DFT results

Cu2MgGeTe4 (#121) by Boltzmann equation in the hybrid HSE06 → fractional contribution of the wave-like channel to κph at T = 300 K (BTE, HSE06 force constants) 1.31 %, max-to-min anisotropy ratio of the phonon thermal conductivity at 300 K from HSE06 BTE calculations 1.22, min. principal κL (300 K, BTE, HSE06) 4.92 W/m·K, HSE06-BTE average phonon linewidth normalized by frequency at 300 K 1.37 %, Tr(κph)/3 at 300 K at the HSE06 level 5.66 W/m·K
HfGeO4 (#88) by Boltzmann equation in the hybrid HSE06 → fractional contribution of the wave-like channel to κph at T = 300 K (BTE, HSE06 force constants) 3.01 %, max-to-min anisotropy ratio of the phonon thermal conductivity at 300 K from HSE06 BTE calculations 1.43, min. principal κL (300 K, BTE, HSE06) 9.59 W/m·K, HSE06-BTE average phonon linewidth normalized by frequency at 300 K 1.09 %, Tr(κph)/3 at 300 K at the HSE06 level 12.36 W/m·K
pseudobrookite-type MgTi2O5 by Boltzmann equation in the hybrid HSE06 → fractional contribution of the wave-like channel to κph at T = 300 K (BTE, HSE06 force constants) 7.63 %, κL,max/κL,min (HSE06, 300 K) 1.2, HSE06 lattice thermal conductivity along the least conductive direction at 300 K 9.15 W/m·K, HSE06 average phonon linewidth-to-frequency ratio at 300 K 2.9 %, HSE06-BTE ⟨κl⟩ at 300 K 9.93 W/m·K
Lu2MgTe4 (#227) by Boltzmann equation in the hybrid HSE06 → fractional contribution of the wave-like channel to κph at T = 300 K (BTE, HSE06 force constants) 3.60 %, max-to-min anisotropy ratio of the phonon thermal conductivity at 300 K from HSE06 BTE calculations 1.00, HSE06 lattice thermal conductivity along the least conductive direction at 300 K 3.55 W/m·K, HSE06-BTE average phonon linewidth normalized by frequency at 300 K 1.44 %, HSE06-BTE ⟨κl⟩ at 300 K 3.55 W/m·K
Mg4VO5 (#87) by Boltzmann equation in the hybrid HSE06 → fractional contribution of the wave-like channel to κph at T = 300 K (BTE, HSE06 force constants) 1.75 %, HSE06 average phonon linewidth-to-frequency ratio at 300 K 0.7 %
beta-PrZnPO by Boltzmann equation in the hybrid HSE06 → fractional contribution of the wave-like channel to κph at T = 300 K (BTE, HSE06 force constants) 1.48 %, max-to-min anisotropy ratio of the phonon thermal conductivity at 300 K from HSE06 BTE calculations 1.75, min. principal κL (300 K, BTE, HSE06) 6.24 W/m·K, HSE06-BTE average phonon linewidth normalized by frequency at 300 K 1.97 %, Tr(κph)/3 at 300 K at the HSE06 level 9.38 W/m·K
Ta3N5 (#63) by Boltzmann equation in the hybrid HSE06 → fractional contribution of the wave-like channel to κph at T = 300 K (BTE, HSE06 force constants) 3.00 %, max-to-min anisotropy ratio of the phonon thermal conductivity at 300 K from HSE06 BTE calculations 1.53, HSE06 lattice thermal conductivity along the least conductive direction at 300 K 11.7 W/m·K, HSE06-BTE average phonon linewidth normalized by frequency at 300 K 1.80 %, HSE06-BTE ⟨κl⟩ at 300 K 14.78 W/m·K
AgZn2GaS4 (I-42m) by Boltzmann equation in the hybrid HSE06 → fractional contribution of the wave-like channel to κph at T = 300 K (BTE, HSE06 force constants) 1.84 %, max-to-min anisotropy ratio of the phonon thermal conductivity at 300 K from HSE06 BTE calculations 1.09, min. principal κL (300 K, BTE, HSE06) 5.45 W/m·K, HSE06-BTE average phonon linewidth normalized by frequency at 300 K 1.74 %, Tr(κph)/3 at 300 K at the HSE06 level 5.77 W/m·K
Sr2ZnS3 (#62) by Boltzmann equation in the hybrid HSE06 → fractional contribution of the wave-like channel to κph at T = 300 K (BTE, HSE06 force constants) 11.46 %, max-to-min anisotropy ratio of the phonon thermal conductivity at 300 K from HSE06 BTE calculations 2.05, HSE06 lattice thermal conductivity along the least conductive direction at 300 K 1.28 W/m·K, HSE06-BTE average phonon linewidth normalized by frequency at 300 K 2.29 %, HSE06-BTE ⟨κl⟩ at 300 K 1.77 W/m·K
pseudowollastonite-type SrSiO3 by Boltzmann equation in the hybrid HSE06 → fractional contribution of the wave-like channel to κph at T = 300 K (BTE, HSE06 force constants) 15.06 %, max-to-min anisotropy ratio of the phonon thermal conductivity at 300 K from HSE06 BTE calculations 1.40, min. principal κL (300 K, BTE, HSE06) 2.07 W/m·K, HSE06 average phonon linewidth-to-frequency ratio at 300 K 2.8 %, HSE06-BTE ⟨κl⟩ at 300 K 2.37 W/m·K
Ho2Sn2O7 (Fd-3m) by Boltzmann equation in the hybrid HSE06 → fractional contribution of the wave-like channel to κph at T = 300 K (BTE, HSE06 force constants) 20.00 %, max-to-min anisotropy ratio of the phonon thermal conductivity at 300 K from HSE06 BTE calculations 1.00, min. principal κL (300 K, BTE, HSE06) 2.77 W/m·K, HSE06-BTE average phonon linewidth normalized by frequency at 300 K 4.70 %, Tr(κph)/3 at 300 K at the HSE06 level 2.77 W/m·K
langasite-type Sr3Ga3NbSi2O14 by Boltzmann equation in the hybrid HSE06 → fractional contribution of the wave-like channel to κph at T = 300 K (BTE, HSE06 force constants) 31.90 %, max-to-min anisotropy ratio of the phonon thermal conductivity at 300 K from HSE06 BTE calculations 1.46, min. principal κL (300 K, BTE, HSE06) 1.39 W/m·K, HSE06-BTE average phonon linewidth normalized by frequency at 300 K 3.13 %, Tr(κph)/3 at 300 K at the HSE06 level 1.6 W/m·K